RbMnH2Cl8 (P-1) was studied in HSE06, where its magnitude of the largest Mn magnetic moment within atomic spheres equals 3.14 Bohr magnetons and its magnitude of the largest Cl magnetic moment within atomic spheres equals 0.41 Bohr magnetons.

NpPuTe6 (Amm2) was studied in r2SCAN+rVV10, where its DOS(E$_F$) equals 0.28 per eV per atom and its bare Sommerfeld coefficient equals 5.36 mJ/(mol K²).

the calcium ruthenium platinum silicide Ca$_2$RuPt$_3$Si$_4$ (P-4m2) was studied in r²SCAN, where its Ru quadrupolar coupling magnitude equals 14.8 MHz and its highest NQR transition frequency for Ru equals 4.43 MHz.

Within r²SCAN, BaAg$_2$BS$_4$ (I-42m) is found to have an elastic stiffness constant C$_{66}$ of 31.8 GPa.

Within r2SCAN+SOC, the vanadium antimonide V$_3$Sb$_2$ (C2/m) is found to have a magnetic anisotropy constant K of 0.30 MJ/m³, a MCA energy of 0.058 meV per magnetic atom, a magnetic anisotropy field H$_K$ of 3.2 T, a κ (magnetic hardness) of 2.57 and a theoretical maximum energy product of 11 kJ/m³.

the lithium ruthenium hydride Li$_4$RuH$_6$ (R-3c) (at 300 K) was studied in r²SCAN, where its heat-capacity-weighted anharmonic linewidth (% of frequency) equals 4.4.

Within r2SCAN+rVV10, the rubidium hafnium sulfide Rb$_5$HfS$_4$ (Pmmn) is found to have a 4p orbital population per Rb atom (occupied states) of 6.0, an occupied Rb 4p band center relative to the valence band maximum of -13.24 eV, a 5d orbital population per Hf atom (occupied states) of 2.7, a 3p orbital population per S atom (occupied states) of 5.1 and an occupied S 3p band center relative to the valence band maximum of -3.88 eV.

Within r2SCAN+SOC, the tin vanadium selenide SnVSe$_2$ (P-6m2) is found to have a V orbital moment for magnetization along [120] of -0.001 Bohr magnetons.

Within r²SCAN, Zr3Ir (I-42m) is found to have an electric field gradient V$_{zz}$ at Ir of 23.4 ×10²¹ V/m², an EFG asymmetry parameter η at the Ir site of 0.79, an Ir quadrupolar coupling magnitude of 462 MHz and a highest NQR transition frequency for Ir of 254 MHz.

the gadolinium vanadium oxide GdVO$_4$ (I4$_1$/amd) was studied in r2SCAN+SOC, where its magnetic anisotropy constant K equals 0.24 MJ/m³ and its MCA energy equals 0.13 meV per magnetic atom.

Ir-193 Moessbauer spectrometry of chromium iridium selenide CrIrSe$_4$ (P2$_1$/c) was studied in r²SCAN, where its ΔE$_Q$(Ir) equals -0.83 mm/s, its electric field gradient V$_{zz}$ at Ir equals -5.15 ×10²¹ V/m² and its EFG asymmetry parameter η at the Ir site equals 0.53.

Within r²SCAN, intermetallic Zr$_2$Co$_2$Al (P4/mbm) is found to have an avg. spin mag. moment per Co (own + induced) of 0.92 Bohr magnetons.

Au-197 Moessbauer spectrometry of intermetallic Zr$_6$Pd$_5$Au (C2/m) was studied in r²SCAN, where its ΔE$_Q$(Au) equals -1.24 mm/s, its electric field gradient V$_{zz}$ at Au equals -11.5 ×10²¹ V/m² and its EFG asymmetry parameter η at the Au site equals 0.27.

Within HSE06+SOC, Cu2ZnSnS4 (P-42c) is found to have an intrinsic thermopower at 600 K of -606 μV/K.

Within r²SCAN, Au-197 Moessbauer spectrometry of intermetallic Y$_2$AuZn$_3$Ga$_4$ (P-4m2) is found to have a ΔE$_Q$(Au) of -1.08 mm/s, an electric field gradient V$_{zz}$ at Au of -10.2 ×10²¹ V/m² and an EFG asymmetry parameter η at the Au site of 0.00.

Ca2Pd4AuGa3 (P-4m2) was studied in r²SCAN, where its electric field gradient V$_{zz}$ at Au equals -2.88 ×10²¹ V/m² and its EFG asymmetry parameter η at the Au site equals 0.00.

MnNi9Sb2 (P4/mmm) was studied in r2SCAN+SOC, where its magnetic anisotropy constant K equals 0.42 MJ/m³, its MCA energy equals 0.19 meV per magnetic atom, its magnetic anisotropy field H$_K$ equals 2.1 T, its κ (magnetic hardness) equals 1.46 and its theoretical maximum energy product equals 49 kJ/m³.

the barium tin telluride BaSnTe$_2$ (P2$_1$/c) was studied in r2SCAN+rVV10 shifted to the HSE06 gap, where its direct contribution to the absorption coefficient at 589 nm equals 6.6 per μm.

Within r2SCAN+SOC, intermetallic NiPd$_3$Zn (C2/m) is found to have a magnetic anisotropy constant K of 0.15 MJ/m³, a MCA energy of 0.066 meV per magnetic atom, a magnetic anisotropy field H$_K$ of 1.9 T, a κ (magnetic hardness) of 2.14 and a theoretical maximum energy product of 8 kJ/m³.

Within r²SCAN, Ir-193 Moessbauer spectrometry of intermetallic V$_5$Ru$_2$Ir (I4/mmm) is found to have a ΔE$_Q$(Ir) of 1.78 mm/s, an electric field gradient V$_{zz}$ at Ir of 11.5 ×10²¹ V/m² and an EFG asymmetry parameter η at the Ir site of 0.00.

Within r2SCAN+rVV10, I-4 Ni3P(110) on Pn-3m Cu2O(110) (remark: this method failed a lab check: work of separation) is found to have a work of separation (WoS) of 1.84 J/m2.

Within r²SCAN, Ag2HgHF6 (Pc) is found to have a total spin moment (SOC included) of 0.98 μB per formula unit.

Dy2OsB6 (Pbam) was studied in r²SCAN, where its electric field gradient V$_{zz}$ at Os equals 5.69 ×10²¹ V/m², its EFG asymmetry parameter η at the Os site equals 0.97, its Os quadrupolar coupling magnitude equals 118 MHz and its highest NQR transition frequency for Os equals 67.8 MHz.

Within r²SCAN, intermetallic HfVMo (Imma) is found to have a lowest plasmon energy of 19.47 eV and a width of the energy range where the principal components of Re ε differ in sign of 0.00 eV.

Within r²SCAN, the rubidium potassium neptunium oxide Rb$_2$KNp$_2$O$_7$ (P2$_1$) is found to have a Np–O nearest-neighbor distance of 1.92 Å, a Rb–O nearest-neighbor distance of 2.87 Å and a K–O nearest-neighbor distance of 2.98 Å.

Within r²SCAN, intermetallic Mg$_4$PdPt$_2$Au (R-3m) is found to have an Au quadrupolar coupling magnitude of 13.6 MHz and a highest NQR transition frequency for Au of 6.80 MHz.

Within r2SCAN+rVV10, a cubic ScPd$_3$(111)/SiO$_2$(101) [I-42d] junction is found to have an interface dipole of -0.92 eV.

Fm-3m HfO2(110) on Fd-3m C(110) was studied in r2SCAN+rVV10, where its work of separation (WoS) equals 1.37 J/m2 and its interface dipole equals -3.08 eV.

Within HSE06+SOC, electrons in FeTiTe (F-43m) is found to have a thermopower at 300 K for a doping level of 1e+18 cm⁻³ of -808 μV/K, a thermopower at 300 K for a doping level of 1e+19 cm⁻³ of -610 μV/K, a thermopower at 300 K for a doping level of 1e+20 cm⁻³ of -414 μV/K and a thermopower at 300 K for a doping level of 1e+21 cm⁻³ of -228 μV/K.

Within r2SCAN+rVV10 and r2SCAN, Zn5Te4Se (P3m1) is found to have a hole effective mass including the polaron correction of 0.99 mₑ.

Within r2SCAN+rVV10 with HSE06 band edges, R-3m Ba3P2O8(0001) on R-3m Bi2Te2S(0001) (remark: this method missed its lab check) is found to have a ΔE$_c$ (Ba$_3$P$_2$O$_8$ relative to Bi$_2$Te$_2$S) of 6.63 eV.

N-site O in zinc-blende AlN (in the growth that favours it most) was studied in r2SCAN with HSE06 band edges, where its energy of defect formation with the Fermi level at the gap centre equals -0.59 eV.